formula	method	remark	log10 of an upper bound on the high-pressure rate constant in s⁻¹ at 200 °C	log10 of an upper bound on the high-pressure rate constant in s⁻¹ at 300 °C	log10 of an upper bound on the high-pressure rate constant in s⁻¹ at 400 °C
the gas-phase reaction HfF3 → HfF2 + F	a collision-limit estimate on CCSD(T)//PBE0-D3(BJ)	not checked against measurements	-54.1	-41.7	-33.1